DFT results

Crystal  System  Theory  Remark  Orders of magnitude by which uptake on W(110) is faster than on Si3N4 at 150 °C  Orders of magnitude by which uptake on W(110) is faster than on Si3N4 at 250 °C  Orders of magnitude by which uptake on W(110) is faster than on Si3N4 at 350 °C
bare W(110) versus amorphous Si3N4 with 4.3 NH2 and 4.3 NH per nm²  initial uptake of tricarbonyl(cycloheptatriene)molybdenum after the inhibitor acetic acid (100 Pa; a layer with a one-molecule gap in each cell wherever it stays), precursor partial pressure 10 Pa  transition-state theory on rev-vdW-DF2//r²SCAN+rVV10 (no better than guessing on published processes)  this method missed its lab check on sticking probabilities; first steps on ideal surfaces, not a film's selectivity; one patch of a glass that a learned potential made; the slab has a lower form; this approach missed its lab check on selectivity; uptake on Si3N4 is rough; uptake on W(110) is rough  -9.3  -8.1  -7.2